La3ScC [Pm-3m] by DFT (PBEsol) → lowest q = 0 optical phonon frequency ν_opt (minus sign if imaginary) 47.66 1/cm
NiNbO₄ [P2/c, No. 13] by CHGNet 0.3.0 (machine-learned potential) → lowest q = 0 optical phonon frequency ν_opt (minus sign if imaginary) 118.0 1/cm
HgZnSe2 [P3m1], on the lattice of HgZnS2 by Stillinger-Weber (force field) → lowest q = 0 optical phonon frequency ν_opt (minus sign if imaginary) 75.52 1/cm
PbTi₂SnO₆ [P4/mmm, No. 123] by MACE-MPA-0 (machine-learned potential) → lowest q = 0 optical phonon frequency ν_opt (minus sign if imaginary) -182.6 1/cm
wurtzite ZnSe [P63mc] by DFT (PBEsol) → lowest q = 0 optical phonon frequency ν_opt (minus sign if imaginary) 53.25 1/cm
ordered Ge₀.₅Si₀.₅O₂ [Cmmm, No. 65], +3% uniaxial strain along [010] by DFT (PBE) → lowest q = 0 optical phonon frequency ν_opt (minus sign if imaginary) 183.7 1/cm, ε∞ (isotropic average) 4.008
hcp Cu [P63/mmc] by CHGNet 0.3.0 (machine-learned potential) → lowest q = 0 optical phonon frequency ν_opt (minus sign if imaginary) 100.8 1/cm
GeSiN₂O [Cm, No. 8], -1.5% biaxial strain in the (001) plane, other dimensions held by PET-OMat-S (machine-learned potential) → lowest q = 0 optical phonon frequency ν_opt (minus sign if imaginary) 204.1 1/cm
NiCu₂Al₅ [Pmm2, No. 25] by EAM (force field) (remark: doubtful: it relaxed to a cell whose proportions differ from the given one's by over 8%) → lowest q = 0 optical phonon frequency ν_opt (minus sign if imaginary) 52.63 1/cm
NaAg₄Bi₂ [R3̄m, No. 166] by SevenNet-0 (machine-learned potential) → lowest q = 0 optical phonon frequency ν_opt (minus sign if imaginary) 33.26 1/cm
NaCuSe [P4/nmm], +2.4% uniaxial strain along [110] by RPBE → lowest q = 0 optical phonon frequency ν_opt (minus sign if imaginary) 42.40 1/cm
Ba₃ZrSn₂O₉ [P4/mmm, No. 123] by SevenNet-0 (machine-learned potential) → lowest q = 0 optical phonon frequency ν_opt (minus sign if imaginary) 69.66 1/cm
CaGa₂P₂ [P6₃/mmc, No. 194], at 3 GPa by PET-OMAD-S (machine-learned potential) → lowest q = 0 optical phonon frequency ν_opt (minus sign if imaginary) 55.79 1/cm
Y2HfGeO7 [Cm] by DFT (PBEsol) → lowest q = 0 optical phonon frequency ν_opt (minus sign if imaginary) 95.12 1/cm, ε∞ (isotropic average) 3.628, long-wavelength index of refraction (isotropic average) 1.905
W₄Nb [I4/mmm, No. 139] by DFT (PBE) → lowest q = 0 optical phonon frequency ν_opt (minus sign if imaginary) 104.7 1/cm
Na₃P (sodium phosphide) [Fm3̄m, No. 225], on the lattice of Na3As by DFT (r2SCAN) → lowest q = 0 optical phonon frequency ν_opt (minus sign if imaginary) 94.01 1/cm